- TiAl2Si [Cmcm]: SCAN calculated E_gap 0.0 eV